[B2GP-PLYP-D3(BJ)//ωB97X-D3(BJ)] the gas-phase dissociative electron attachment e⁻ + Se(NH2)(NHtBu) → Se(NHtBu)⁻ + NH2 (remark: not checked against measurements): thermochemical onset at 0 K = 0.82 eV
[CCSD(T)//ωB97X-D3(BJ)] the gas-phase dissociative ionization e⁻ + GeCl2(OEt) → GeCl(OEt)⁺ + Cl + 2 e⁻ (remark: not checked against measurements): thermochemical onset at 0 K = 11.37 eV
[CCSD(T)//ωB97X-D3(BJ)] gas-phase electron-impact dissociative ionization TiF4(NH3) + e⁻ → F⁺ + TiF3(NH3) + 2e⁻ (remark: not checked against measurements; a large triples correction): thermochemical onset at 0 K = 22.84 eV
[ωB97M-V//ωB97X-D3(BJ)] gas-phase dissociative ionization e⁻ + Co(acac)(C2H4) → Co(acac)⁺ + C2H4 + 2 e⁻, acac: acetylacetonato (remark: not checked against measurements): thermochemical onset at 0 K = 8.17 eV
[CCSD(T)//ωB97X-D3(BJ)] the gas-phase dissociative ionization e⁻ + ZrCp(NMe2) → ZrCp + NMe2⁺ (rearranged) + 2 e⁻ (remark: not checked against measurements; a ground state's spin is unsure): thermochemical onset at 0 K = 9.74 eV
[PBE0-D3(BJ)//ωB97X-D3(BJ)] gas-phase dissociative ionization e⁻ + NbCl5(NCMe) → NbCl5⁺ + MeCN + 2 e⁻, NCMe: acetonitrile (remark: not checked against measurements): thermochemical onset at 0 K = 10.78 eV
[r2SCAN-D4//ωB97X-D3(BJ)] gas-phase dissociative ionization e⁻ + YCl2(NEt2) → YCl2⁺ + NEt2 + 2 e⁻ (remark: not checked against measurements): thermochemical onset at 0 K = 10.14 eV
[CCSD(T)//ωB97X-D3(BJ)] gas-phase dissociative electron attachment e⁻ + GaMe3(NCMe) → GaMe2(NCMe) + CH3⁻, NCMe: acetonitrile (remark: not checked against measurements): thermochemical onset at 0 K = 3.29 eV
[ωB97M-V//ωB97X-D3(BJ)] gas-phase dissociative ionization e⁻ + ScCl3(NMe3) → ScCl3 + NMe3⁺ + 2 e⁻ (remark: not checked against measurements): thermochemical onset at 0 K = 9.57 eV
[ωB97M-V//ωB97X-D3(BJ)] gas-phase dissociative ionization e⁻ + MnCp(C2H4)(CO)2 → MnCp(CO)2 + C2H4⁺ + 2 e⁻ (remark: not checked against measurements; the double hybrid and the other functionals disagree; a ground state's spin is unsure): thermochemical onset at 0 K = 11.36 eV
[ωB97M-V//ωB97X-D3(BJ)] gas-phase EI fragmentation AsCl2(NiPr2) + e⁻ → [AsCl(NiPr2)]⁺ + Cl + 2e⁻ (remark: not checked against measurements): thermochemical onset at 0 K = 9.92 eV
[PBE0-D3(BJ)//ωB97X-D3(BJ)] gas-phase dissociative ionization e⁻ + TeMe(NEt2) → TeMe + NEt2⁺ (rearranged) + 2 e⁻ (remark: not checked against measurements): thermochemical onset at 0 K = 6.76 eV